DFT results

Task: estimate the r2SCAN result for monoclinic WNb5 [C2/m, No. 12].
Answer: mean distance between the Nb site and its first-shell neighbors 3.006 angstrom